Relaxed structures from a DFT study of these cases:
- an O vacancy with added NH near the interface of amorphous Al2O3 on amorphous InGaZnO4
- an O vacancy near the interface of amorphous Al2O3 on amorphous InGaZnO4

They can include metastable forms and reference structures, such as a clean host or a free molecule. Learned potentials proposed many of the starting structures, and made any amorphous part.

A periodic cell (Al52Ga20HIn20NO157Zn20, charge +4), relaxed in HSE06:
271
Lattice="11 0 0 0 11 0 0 0 25.6374" pbc="T T T"
O 0.263 9.916 0.191
Ga 8.256 3.669 0.293
O 7.547 9.46 0.259
In 2.551 3.937 0.477
Zn 6.876 0.239 0.59
O 5.668 7.182 0.597
Zn 3.506 0.614 0.664
O 9.033 5.207 1.045
Ga 5.681 5.305 1.024
In 3.575 7.485 1.011
In 9.415 9.069 0.954
In 10.961 6.128 1.079
O 1.411 7.712 1.08
O 5.88 3.186 1.229
O 3.835 5.363 1.325
Zn 10.856 2.924 1.599
O 3.321 9.912 1.615
O 0.365 1.003 1.698
O 3.038 2.236 1.708
O 8.946 2.605 1.697
Zn 1.461 9.648 1.745
O 0.877 4.463 2.188
O 5.882 0.284 2.348
O 9.659 7.496 2.417
O 8.875 10.451 2.535
Ga 5.749 2.092 2.641
O 6.42 5.617 2.788
Zn 8.445 5.793 2.812
O 4.321 7.758 3.013
Ga 10.398 0.325 3.051
O 0.441 9.755 3.421
In 4.254 9.906 3.437
Ga 2.803 2.125 3.496
Zn 8.669 2.772 3.568
O 1.088 6.795 3.659
Zn 4.948 4.745 3.836
Ga 10.73 8 3.82
O 4.574 2.74 3.925
Ga 1.361 4.957 3.905
In 7.422 10.806 3.969
O 7.002 1.917 4.105
Zn 2.9 7.196 4.203
In 6.042 7.378 4.191
O 2.958 0.462 4.335
O 9.322 4.429 4.304
O 10.018 1.425 4.472
O 1.611 3.071 4.508
O 3.193 5.262 4.481
O 5.979 9.467 4.486
O 7.981 7.066 4.829
O 3.003 8.914 5.079
Zn 1.478 10.067 5.053
Zn 10.777 3.324 5.423
O 6.204 4.431 5.364
Ga 5.825 2.659 5.6
O 10.605 8.309 5.6
O 0.805 5.067 5.82
In 8.208 5.23 5.835
O 8.351 10.354 5.843
O 5.122 6.917 6.03
Zn 3.531 0.757 6.172
In 2.704 4.192 6.291
In 9.867 0.635 6.537
In 8.707 8.307 6.498
O 4.17 2.491 6.572
Zn 0.338 6.753 6.662
O 0.786 10.806 6.676
O 6.763 1.679 6.842
In 3.947 8.338 6.86
O 9.975 2.664 7.061
O 4.493 10.429 7.124
O 9.442 6.434 7.257
Zn 5.622 5.516 7.352
O 1.791 7.884 7.539
O 7.429 4.619 7.636
In 6.787 10.741 7.588
O 1.925 2.935 7.813
O 7.191 8.729 7.822
O 3.937 4.739 7.905
Ga 0.934 9.519 7.983
In 8.042 2.697 8.179
O 8.655 0.576 8.392
Ga 3.659 2.941 8.529
O 10.261 9.171 8.683
Zn 8.521 5.682 8.878
O 4.307 8.438 8.936
In 0.257 3.092 8.972
Ga 4.093 10.351 8.996
O 5.99 6.189 9.266
O 2.192 9.943 9.298
O 3.768 1.21 9.373
O 9.409 3.934 9.485
Zn 2.397 7.769 9.509
O 5.902 10.517 9.611
O 0.258 1.131 9.651
In 6.375 8.227 9.667
O 7.028 2.528 9.996
Ga 10.089 7.947 10.113
In 9.666 10.965 10.095
O 8.428 7.101 10.218
O 4.216 3.566 10.305
Ga 4.757 5.349 10.304
O 0.654 7.07 10.32
Zn 1.942 0.562 10.357
Zn 5.526 1.471 10.427
O 1.341 3.973 10.532
O 3.301 6.525 10.71
In 8.521 3.166 11.209
O 9.908 9.334 11.342
Ga 2.746 3.189 11.459
In 1.443 5.729 11.703
O 8.964 1.001 11.872
O 5.955 8.532 11.917
O 3.389 9.315 11.917
O 2.386 1.48 11.985
O 5.511 5.939 11.98
Zn 7.556 6.39 11.961
Ga 4.323 7.559 11.962
O 5.162 1.192 12.299
O 10.22 2.736 12.381
O 8.177 4.657 12.522
Zn 4.997 10.308 12.475
N 10.072 1.338 12.716
O 2.83 4.457 12.73
H 7.896 1.485 12.964
Ga 9.857 8.831 13.09
O 8.29 7.758 13.221
O 0.531 7.934 13.329
Ga 2.22 8.894 13.305
O 0.169 5.357 13.402
Zn 4.444 5.066 13.485
O 3.341 7.202 13.459
Ga 1.611 1.159 13.608
Ga 5.706 2.032 13.772
O 7.606 1.982 13.774
Al 10.661 3.752 13.787
Ga 6.72 8.443 13.847
O 1.226 10.405 13.797
O 5.88 3.822 14.007
Al 7.688 4.094 14.115
O 6.219 10.177 14.114
O 0.902 2.68 14.293
O 9.505 9.863 14.546
Al 0.453 6.647 14.573
In 9.367 0.972 14.893
O 9.298 3.652 14.911
O 7.431 5.558 15.105
O 3.011 9.088 15.056
O 5.731 7.592 15.247
Al 3.591 7.41 15.319
O 4.15 5.653 15.447
O 2.179 0.967 15.506
O 5.286 1.442 15.477
O 1.895 6.548 15.513
O 10.119 7.111 15.601
Al 1.862 10.274 15.633
Al 6.177 10.919 15.716
O 3.059 3.327 15.896
Al 5.829 5.671 15.943
Al 9.8 8.875 15.998
Al 1.369 2.479 16.081
Al 2.465 4.971 16.123
O 7.835 0.251 16.243
Al 8.547 6.446 16.199
O 10.555 1.797 16.448
O 0.665 4.192 16.431
O 8.169 8.242 16.384
O 0.384 9.609 16.41
Al 4.561 2.718 16.552
Al 9.823 3.491 16.735
O 5.487 9.739 16.809
O 5.746 4.045 16.859
Al 6.49 8.232 16.968
O 8.893 5.037 17.245
O 8.092 2.697 17.29
O 3.832 7.695 17.252
O 6.683 6.402 17.385
O 2.668 10.334 17.508
Al 7.289 4.176 17.705
Al 7.9 1.054 17.828
Al 4.09 9.349 17.803
O 2.561 5.21 17.868
O 4.217 1.839 18.026
O 1.546 2.366 17.996
Al 0.884 9.547 18.12
Al 2.614 0.993 18.432
Al 2.729 6.859 18.38
Al 1.095 4.286 18.47
O 10.327 3.421 18.556
O 1.381 7.942 18.566
O 10.175 9.042 18.645
O 6.458 0.489 18.666
Al 10.883 1.716 18.736
O 6.713 8.469 18.74
O 9.342 0.73 18.776
O 0.086 5.718 18.848
O 0.881 0.129 18.919
Al 9.447 5 19.237
Al 7.191 6.759 19.174
O 8.921 6.783 19.315
Al 10.668 7.386 19.292
O 7.45 4.68 19.373
Al 5.109 1.433 19.556
O 4.486 9.331 19.586
Al 9.452 10.239 19.718
Al 6.343 9.926 19.815
O 3.331 0.792 20.045
O 3.468 6.716 19.963
O 1.855 4.204 20.258
O 5.94 6.345 20.356
O 0.471 1.856 20.488
O 5.957 2.758 20.473
O 7.957 10.14 20.529
Al 4.845 7.722 20.724
Al 0.933 0.137 20.813
Al 6.127 4.583 20.804
O 5.583 0.296 20.931
O 1.988 9.684 20.867
O 9.753 4.678 20.96
Al 2.93 5.414 21.017
O 0.062 7.41 21.013
Al 3.704 10.292 21.052
O 10.387 10.356 21.153
Al 1.308 3.006 21.446
O 6.173 8.755 21.442
O 4.354 4.532 21.637
Al 6.587 1.633 21.826
Al 0.053 5.728 21.82
Al 1.605 8.117 21.765
O 3.632 8.334 21.964
O 1.839 6.263 22.12
O 8.239 2.321 22.225
Al 7.555 9.598 22.154
O 7.158 4.825 22.315
Al 8.832 4.156 22.385
O 2.668 2.439 22.499
O 0.975 0.4 22.603
O 0.468 3.979 22.62
O 3.833 10.909 22.805
Al 4.123 3.334 22.919
Al 10.563 10.197 22.922
O 7.01 0.105 23.044
O 9.015 9.041 23.022
O 5.578 2.344 23.144
O 9.805 5.88 23.125
Al 2.447 0.855 23.317
O 0.722 8.794 23.263
O 5.026 6.482 23.553
Al 4.167 7.963 23.592
Al 6.552 5.749 23.701
Al 9.277 7.415 23.745
Al 5.341 10.872 23.731
Al 8.659 1.681 23.833
O 9.95 0.51 24.202
O 9.279 3.506 24.179
O 7.585 7.12 24.213
O 5.394 9.153 24.219
Al 0.056 3.961 24.297
O 4.045 3.458 24.698
O 2.853 8.091 24.736
O 2.115 0.611 24.986
Al 5.695 2.648 25.033
Al 1.055 8.381 24.974
O 6.638 4.579 25.098
O 5.174 0.818 25.248
O 7.484 1.95 25.167
O 1.019 5.132 25.191
O 10.273 7.639 25.209
Al 6.556 8.214 25.166
O 0.498 2.611 25.35
Al 0.397 0.777 25.467

A periodic cell (Al52Ga20In20O158Zn20), relaxed in r2SCAN:
270
Lattice="11 0 0 0 11 0 0 0 25.6374" pbc="T T T"
O 7.589 9.486 0.191
O 0.297 9.92 0.198
Ga 8.203 3.676 0.332
Zn 6.922 0.262 0.53
In 2.547 3.96 0.466
Zn 3.5 0.564 0.642
O 5.673 7.219 0.589
Ga 5.709 5.344 1.008
In 9.441 9.062 0.983
O 5.985 3.175 1.145
O 8.995 5.226 1.055
In 10.944 6.135 1.114
In 3.571 7.523 1.066
O 1.388 7.717 1.1
O 3.858 5.379 1.302
O 3.365 9.808 1.519
O 3.006 2.216 1.575
Zn 10.865 2.914 1.623
O 0.364 0.998 1.692
O 8.949 2.585 1.676
Zn 1.486 9.644 1.81
O 0.891 4.47 2.149
O 5.92 0.24 2.269
O 9.671 7.499 2.468
O 8.907 10.473 2.485
Ga 5.794 2.064 2.551
O 6.441 5.612 2.757
Zn 8.451 5.803 2.88
Ga 10.444 0.297 3.079
O 4.316 7.744 3.086
Ga 2.845 2.105 3.406
In 4.25 9.908 3.442
O 0.464 9.736 3.489
Zn 8.654 2.751 3.557
O 4.575 2.839 3.652
O 1.09 6.771 3.686
Zn 4.949 4.773 3.781
Ga 1.379 4.93 3.9
Ga 10.749 7.998 3.909
In 7.425 10.746 3.913
O 2.867 0.384 3.977
O 6.986 1.878 4.071
O 9.309 4.413 4.278
Zn 2.878 7.209 4.318
In 6.027 7.361 4.313
O 1.581 3.034 4.37
O 10.008 1.412 4.469
O 3.201 5.267 4.478
O 5.941 9.496 4.609
O 7.982 7.002 4.889
Zn 1.661 10.318 5.066
O 3.008 8.928 5.167
Zn 10.765 3.257 5.341
O 6.164 4.396 5.344
Ga 5.782 2.598 5.506
O 10.615 8.186 5.707
O 0.829 4.936 5.844
O 8.346 10.254 5.793
In 8.171 5.12 5.884
O 4.06 2.334 6.06
In 2.771 3.99 6.198
O 5.137 6.882 6.174
In 9.85 0.567 6.533
In 8.722 8.211 6.624
Zn 0.316 6.588 6.696
O 0.776 10.729 6.709
O 6.65 1.693 6.869
In 3.95 8.347 6.949
O 9.874 2.648 6.988
Zn 3.356 1.083 7.264
O 9.421 6.292 7.338
In 6.679 10.662 7.278
Zn 5.554 5.41 7.446
O 4.457 10.422 7.422
O 1.93 2.608 7.64
O 1.811 7.712 7.599
O 7.342 4.519 7.694
O 3.81 4.668 7.919
O 7.15 8.747 7.931
Ga 0.939 9.359 7.943
O 8.518 0.446 8.299
In 7.971 2.602 8.273
In 0.156 3.068 8.729
O 10.266 8.984 8.677
Ga 3.163 3.323 9.034
Zn 8.453 5.562 8.967
O 4.294 8.258 9.089
O 3.675 1.402 9.274
O 2.133 9.963 9.263
Ga 4.008 10.117 9.303
O 6.047 6.062 9.36
O 0.051 1.132 9.516
O 9.398 3.876 9.513
Zn 2.396 7.321 9.453
In 6.431 8.114 9.773
O 1.65 3.949 9.941
Zn 1.833 0.735 10.004
In 9.56 10.792 9.965
Zn 5.534 1.564 10.245
O 7.227 2.348 10.204
Ga 10.162 7.79 10.182
O 5.568 10.556 10.18
O 8.45 7.024 10.287
O 0.673 6.805 10.374
O 4.439 3.52 10.507
Ga 4.948 5.292 10.57
O 3.346 6.335 10.83
O 9.96 9.244 11.321
In 8.845 3.003 11.39
In 1.486 5.227 11.586
O 2.184 1.452 11.732
O 9.037 0.868 11.775
O 3.392 9.365 11.856
Ga 3.512 2.659 11.978
Ga 4.251 7.589 12.004
O 5.932 8.508 11.973
Zn 7.701 6.388 12.087
O 10.782 3.125 12.21
O 5.575 5.995 12.179
Zn 5.085 10.421 12.19
O 4.948 1.475 12.369
O 8.268 4.633 12.519
O 10.032 0.52 12.805
O 2.931 4.16 12.785
Ga 0.786 1.411 12.911
Ga 9.847 9.068 13.149
O 8.319 7.879 13.27
Ga 2.223 9.161 13.277
O 0.554 8.239 13.42
O 0.45 5.469 13.457
O 3.289 7.289 13.506
Zn 4.419 5.087 13.561
Ga 5.97 2.047 13.79
Al 10.833 3.87 13.821
Ga 6.677 8.519 13.785
O 1.385 10.816 13.821
O 7.809 2.184 13.88
O 5.903 3.858 13.996
O 6.197 10.3 14.017
Al 7.754 4.08 14.116
O 0.858 2.535 14.371
Al 0.586 6.853 14.527
O 9.489 9.892 14.75
In 9.227 0.985 14.942
O 9.433 3.88 14.907
O 3.021 9.255 15.043
O 7.437 5.598 15.077
O 5.754 7.664 15.232
Al 3.571 7.528 15.323
O 5.271 1.477 15.431
O 4.136 5.734 15.437
Al 1.844 10.482 15.539
O 1.918 6.682 15.617
O 10.219 7.16 15.588
Al 6.096 10.934 15.677
O 3.032 3.397 15.834
Al 5.827 5.742 15.907
Al 1.355 2.517 16.113
Al 2.444 5.042 16.125
Al 8.662 6.453 16.053
Al 9.877 8.89 16.186
O 7.725 0.264 16.276
O 2.2 0.983 16.296
O 0.668 4.246 16.4
O 8.222 8.178 16.428
O 0.507 9.632 16.377
O 10.481 1.854 16.482
Al 4.55 2.782 16.463
Al 9.818 3.579 16.706
O 5.721 4.106 16.797
O 5.492 9.739 16.793
Al 6.538 8.244 16.942
O 8.03 2.767 17.235
O 8.868 5.123 17.23
O 3.856 7.7 17.262
O 6.568 6.427 17.421
Al 7.252 4.269 17.656
Al 7.827 1.13 17.815
O 2.739 10.195 17.774
O 2.559 5.232 17.882
Al 4.174 9.311 17.869
O 4.237 1.947 17.964
O 1.497 2.526 18.098
Al 1.02 9.582 18.08
Al 2.597 1.036 18.161
Al 2.721 6.887 18.37
O 10.244 3.477 18.538
Al 1.087 4.314 18.491
O 10.14 9.063 18.465
O 1.345 7.938 18.569
O 6.41 0.524 18.669
Al 10.838 1.776 18.69
O 6.741 8.533 18.721
O 0.804 0.179 18.839
O 9.273 0.787 18.754
O 0.055 5.747 18.818
Al 9.416 5.038 19.221
Al 7.172 6.808 19.155
O 7.434 4.717 19.349
Al 10.661 7.419 19.254
O 8.904 6.831 19.36
Al 5.051 1.501 19.504
O 4.54 9.326 19.647
Al 9.454 10.262 19.623
Al 6.351 9.972 19.813
O 3.289 0.869 19.924
O 3.447 6.758 19.968
O 1.804 4.269 20.289
O 5.951 2.792 20.443
O 5.929 6.389 20.353
O 0.394 1.891 20.472
O 7.974 10.182 20.508
Al 0.942 0.176 20.709
Al 6.123 4.616 20.771
Al 4.836 7.758 20.767
O 2.021 9.725 20.814
O 5.534 0.341 20.904
O 9.755 4.703 20.939
Al 2.912 5.455 21.023
O 0.088 7.447 20.979
Al 3.707 10.422 20.961
O 10.421 10.318 21.056
Al 1.267 3.019 21.428
O 6.199 8.77 21.467
O 4.344 4.559 21.6
Al 1.641 8.154 21.75
Al 6.579 1.654 21.797
Al 0.054 5.759 21.801
O 3.601 8.303 21.998
O 1.825 6.282 22.144
Al 7.582 9.619 22.135
O 8.245 2.332 22.195
O 7.163 4.848 22.278
Al 8.84 4.184 22.368
O 0.976 0.43 22.516
O 2.658 2.465 22.463
O 0.439 3.985 22.622
O 3.821 10.933 22.755
Al 4.113 3.367 22.89
Al 10.591 10.217 22.851
O 6.977 0.106 23.002
O 9.047 9.069 22.982
O 5.582 2.393 23.1
O 9.786 5.923 23.086
O 0.749 8.833 23.248
Al 2.432 0.873 23.276
O 5.018 6.464 23.521
Al 4.141 7.933 23.615
Al 6.562 5.772 23.669
Al 9.274 7.449 23.733
Al 5.319 10.849 23.701
Al 8.709 1.728 23.811
O 9.976 0.519 24.153
O 9.27 3.538 24.154
O 7.574 7.163 24.173
O 5.359 9.148 24.22
Al 0.046 3.963 24.306
O 4.047 3.489 24.662
O 2.829 8.049 24.743
O 2.109 0.6 24.937
Al 5.693 2.652 24.983
Al 1.055 8.392 24.981
O 7.497 1.943 25.108
O 6.648 4.617 25.053
O 5.165 0.826 25.195
O 0.997 5.158 25.172
O 10.273 7.65 25.192
Al 6.559 8.247 25.16
O 0.473 2.603 25.339
Al 0.406 0.768 25.474
